Calculated properties

ScTh2PSe4 [C2/c] by r²SCAN+rVV10 → mean atomic volume 25.1 Å³/atom